Calculated properties

clean Ru(0001), reaction [C6H5S]* + Hf(NMe2)4 → NMe2* + [C6H5S]Hf(NMe2)3* (Hf(NMe2)4 = tetrakis(dimethylamido)hafnium) at a full inhibitor layer of benzenethiol (bound by PhSH → C6H5S* + ½ H2; 1.9 per nm²), lateral cell area 1.57 nm², under 10 Pa of gas
functional: transition-state theory on r2SCAN+rVV10
remark: not checked against measurements; from a constrained structure, not a true saddle; with estimated vibrations
log10 of the prefactor of the reaction from the adsorbed state in s⁻¹ (250 °C): 8.6
log10 of the rate constant of the reaction from the adsorbed state in s⁻¹ (250 °C): -4.1

bare (100) face of TiN, reaction RuO4 → RuO3* + O* at a full inhibitor layer of CF3COOH (bound by CF3COOH → C2O2F3* + ½ H2; 5.6 per nm²), lateral cell area 1.78 nm², under 10 Pa of gas
functional: transition-state theory on r2SCAN+rVV10
remark: not checked against measurements; from a constrained structure, not a true saddle; its electronic state is in doubt; other bonds change too; the inhibitors move aside, over an unknown barrier; the top is only an upper limit; the top may be a constrained point on the way into the layer; with estimated vibrations
log10 of the prefactor of the reaction from the adsorbed state in s⁻¹ (250 °C): 10.8
log10 of the rate constant of the reaction from the adsorbed state in s⁻¹ (250 °C): -2.3
log10 of the forward rate per site in s⁻¹, ignoring the reverse reaction (250 °C): -11.7